Cu₂ZnV₃O₈ (space group C2/m)
functional: PBE+U
ΔEf: -1.9 eV atom⁻¹